DFT results

ZrS2 (space group R-3m, No. 166), -1% biaxial strain parallel to (0001)
functional: rVV10
energy relative to the unstrained cell: 2.263 meV/atom
mean in-plane stress, positive in tension: -1.580 GPa

HgHf2Ti (space group P4/mmm, No. 123)
functional: HSE06
volume: 20 Å³/atom